delafossite CuCrO2
functional: HSEsol
remark: the highest polar mode's
Γ-point TO mode frequency: 718 cm-1

magnetoplumbite-type BaFe12O19
functional: r2SCAN+rVV10
remark: the highest polar mode's
Γ-point TO mode frequency: 667 cm-1